Crystal; Space group; System; Theory; Remark; Result
SiO2(101) (α-cristobalite, single SiOH: 4.9 nm⁻²); -; "Br atom (in Br2HHfO; bonded to Hf; one of 2 alike) of the adsorbed product of the step O-HfBr3* + H2O → O-HfBr2(OH)* + HBr (earlier: HfBr4 binds at O-H and loses Br as HBr), at a coverage of 0.61/nm²"; r²SCAN on r²SCAN+rVV10 geometries; the product may have lower forms; "Bader charge of Br (ground state) -0.60 e; Bader charge of Br (with the core hole, counting its charge) 0.14 e; adsorbate's gain of Bader electrons with the core hole (which overstates the charge transfer) 0.13; range of the initial-state Br 3d5/2 shifts over the like atoms (highest less lowest) 0.32 eV"
clean Cu(111) surface; -; Br atom (bonded to 3 Cu of the surface) of reacted SiBr4 (split into Br3Si (on Cu) and Br (on Cu)), at a coverage of 1.14/nm²; r²SCAN on r²SCAN+rVV10 geometries; other products may be lower; "Bader charge of Br (ground state) -0.44 e; Bader charge of Br (with the core hole, counting its charge) 0.03 e; adsorbate's gain of Bader electrons with the core hole (which overstates the charge transfer) 0.61"
ZnSe; F-43m; bromine on a selenium site at a coherent twin boundary (CTB) on (111), rotation twin, q = +1; r²SCAN; -; "Bader charge of Br (on the site nearest the fault plane) -0.59 e; distance from Br to its nearest atom (on the site nearest the fault plane) 2.697 Å; Bader charge of Br (far from the fault) -0.59 e; distance from Br to its nearest atom (far from the fault) 2.696 Å"
bare m-HfO2(-111) surface; -; Br atom (bonded to H, and to Hf of the surface) of intact adsorbed HBr, at a coverage of 0.76/nm²; r²SCAN on r²SCAN+rVV10 geometries; at best metastable, as a reacted form is lower; "Bader charge of Br (ground state) -0.12 e; Bader charge of Br (with the core hole, counting its charge) 0.41 e; adsorbate's gain of Bader electrons with the core hole (which overstates the charge transfer) 0.15"
clean Rh(111) surface; -; "Br atom (bonded to 3 Rh of the surface; one of 2 alike) of reacted Br2 (split into 2 × Br (on Rh)), at a coverage of 1.01/nm²"; r²SCAN on r²SCAN+rVV10 geometries; other products may be lower; "Bader charge of Br (ground state) -0.27 e; Bader charge of Br (with the core hole, counting its charge) 0.06 e; adsorbate's gain of Bader electrons with the core hole (which overstates the charge transfer) 0.69"
ZnTe; F-43m; substitutional Br on the Te site at the (111) intrinsic stacking fault, defect charge of +1; r²SCAN; -; "Bader charge of Br (on the site nearest the fault plane) -0.62 e; distance from Br to its nearest atom (on the site nearest the fault plane) 2.804 Å; Bader charge of Br (far from the fault) -0.61 e; distance from Br to its nearest atom (far from the fault) 2.8 Å"
β-Si3N4(0001) surface with 6.0 NH2 and 6.0 NH groups per nm²; -; "Br atom (bonded to Br, and to N of the surface; accepting an H bond from N) of intact adsorbed Br2, at a coverage of 0.67/nm²"; r²SCAN on r²SCAN+rVV10 geometries; -; Bader charge of Br (ground state) 0.03 e
Si(100)-(2×1):Cl with Cl–Si–Si–Cl dimers; -; "Br atom (in Br3Hf; bonded to Hf; one of 3 alike) of reacted HfBr4 (split into Br3ClHf (with Cl from the slab, with no bond to the surface) and Br (on Si)), at a coverage of 0.85/nm²"; r²SCAN on r²SCAN+rVV10 geometries; other products may be lower; "Bader charge of Br (ground state) -0.54 e; Bader charge of Br (with the core hole, counting its charge) 0.16 e; adsorbate's gain of Bader electrons with the core hole (which overstates the charge transfer) 0.16"